Formula & Method & Remark & Result \\
\hline
orthorhombic strontium pyroniobate (010)/cubic aluminum phosphide (100) junction, coincidence cell 2 & r²SCAN+rVV10 & - & interface separation energy 1.04 J m-2; d_min (film–substrate) 1.80 Å; interface dipole -1.35 eV \\
cubic TaIr3 (110)/cubic platinum diphosphide (100) junction, coincidence cell 3 & r²SCAN+rVV10 & this method failed a lab check: work of separation & interface separation energy 3.83 J m-2 \\
P4/mmm TiAlN2(001) [rock salt (100)] on Pnma Co2Si(001) & r²SCAN+rVV10 & - & interface separation energy 3.23 J m-2; d_min (film–substrate) 1.87 Å; Φ(film) − Φ(substrate) -3.06 eV \\
Pnma CaSc2O4(100) on P63mc ZnO(10-10) & r²SCAN+rVV10 & - & interface separation energy 1.11 J m-2; d_min (film–substrate) 1.92 Å; interface dipole -1.59 eV \\